Computed values

At the HISS + transition-state theory with a kT/h prefactor level, a Ge dangling bond bonded to two Si atoms and one Ge atom near the interface between SiO2 and fully relaxed Si0.5Ge0.5(001) (0.5 Å into the Si0.5Ge0.5 from interface 2, total charge 0, reaction: Ge• + HCl → Ge-Cl + H) (remark: one path at one site in one model; a route with other bond changes is lower; the released atom ends up bonded, not free; not checked against measurements) shows a base-10 logarithm of the zero-point-corrected forward rate in s⁻¹ at 125 °C of 4.2, a base-10 logarithm of the zero-point-corrected forward rate in s⁻¹ at 400 °C of 8.0, a zero-point-corrected log10 of the reverse reaction rate in s⁻¹ at 125 °C of -3.4 and a zero-point-corrected log10 of the reverse reaction rate in s⁻¹ at 400 °C of 3.5.
According to r2SCAN + transition-state theory with a kT/h prefactor, a regular Zr-O bond near the interface of an orthorhombic Hf0.5Zr0.5O2(100) film on amorphous SiO2 (0.6 Å into the orthorhombic Hf0.5Zr0.5O2 from interface 1, total charge 0, reaction: Zr-O + H2 → Zr-H + H-O) (remark: one path at one site in one model; not checked against measurements) has a base-10 logarithm of the zero-point-corrected forward rate in s⁻¹ at 125 °C of -8.5, a base-10 logarithm of the zero-point-corrected forward rate in s⁻¹ at 400 °C of 0.4, a zero-point-corrected log10 of the reverse reaction rate in s⁻¹ at 125 °C of 3.8 and a zero-point-corrected log10 of the reverse reaction rate in s⁻¹ at 400 °C of 7.8.
According to r2SCAN+rVV10 + transition-state theory with a kT/h prefactor, an O vacancy near the interface of SiO2 on the ±c polar faces of 4H-SiC (5.6 Å into the amorphous SiO2 from interface 2, the C face, (000-1), of 4H-SiC against SiO2, total charge 0, reaction: Si-Si + H2O → Si-OH + H-Si) (remark: one path at one site in one model; an end point may not be fully relaxed; not checked against measurements) has a base-10 logarithm of the zero-point-corrected forward rate in s⁻¹ at 125 °C of -8.9, a base-10 logarithm of the zero-point-corrected forward rate in s⁻¹ at 400 °C of 0.3, a zero-point-corrected log10 of the reverse reaction rate in s⁻¹ at 125 °C of -26.2 and a zero-point-corrected log10 of the reverse reaction rate in s⁻¹ at 400 °C of -10.0.
According to HISS + transition-state theory with a kT/h prefactor, an N vacancy near the interface of Al2SiO5 on GaN(0001) (0.8 Å into the GaN from interface 2, the N face, (000-1), of GaN against Al2SiO5, total charge +1, reaction: among the atoms of the N vacancy + H2, a step that breaks Ga-H and Si-H and forms Ga-H and Si-H) (remark: one path at one site in one model; a more direct path may be much lower; not checked against measurements) has a base-10 logarithm of the zero-point-corrected forward rate in s⁻¹ at 125 °C of -1.3, a base-10 logarithm of the zero-point-corrected forward rate in s⁻¹ at 400 °C of 4.7, a zero-point-corrected log10 of the reverse reaction rate in s⁻¹ at 125 °C of -1.3 and a zero-point-corrected log10 of the reverse reaction rate in s⁻¹ at 400 °C of 4.7.
At the r2SCAN+rVV10 + transition-state theory with a kT/h prefactor level, a Ge dangling bond (backed by three Si) near the interface of SiO2 on relaxed Si0.75Ge0.25(001) (0.5 Å into the Si0.75Ge0.25 from interface 2, total charge 0, reaction: Ge• + H2O → Ge-OH + H) (remark: one path at one site in one model; the released atom ends up bonded, not free; an end point may not be fully relaxed; not checked against measurements) shows a base-10 logarithm of the zero-point-corrected forward rate in s⁻¹ at 125 °C of -6.9 and a base-10 logarithm of the zero-point-corrected forward rate in s⁻¹ at 400 °C of 1.4.
According to r2SCAN + transition-state theory with a kT/h prefactor, a Si dangling bond backed by two Si and one Ge near the interface of the HfO2/SiO2 stack on Si0.75Ge0.25(001) strained to Si (0.4 Å into the Si0.75Ge0.25 from interface 1, the upper (001) face of Si0.75Ge0.25 against SiO2, total charge 0, reaction: Si-H + H2O → Si-OH + H2) (remark: one path at one site in one model; more than one step, with one saddle converged; not checked against measurements) has a base-10 logarithm of the zero-point-corrected forward rate in s⁻¹ at 125 °C of -22.6 and a base-10 logarithm of the zero-point-corrected forward rate in s⁻¹ at 400 °C of -7.9.
At the r2SCAN+rVV10 + transition-state theory with a kT/h prefactor level, a Si dangling bond back-bonded to three Si atoms near the HfSiO4/Si(001) interface (0.6 Å into the Si from interface 1, the upper (001) face of Si against HfSiO4, total charge 0, reaction: Si-H + HCl → Si-Cl + H2) (remark: one path at one site in one model; not checked against measurements) shows a base-10 logarithm of the zero-point-corrected forward rate in s⁻¹ at 125 °C of 8.4, a base-10 logarithm of the zero-point-corrected forward rate in s⁻¹ at 400 °C of 10.5, a zero-point-corrected log10 of the reverse reaction rate in s⁻¹ at 125 °C of -2.1 and a zero-point-corrected log10 of the reverse reaction rate in s⁻¹ at 400 °C of 4.2.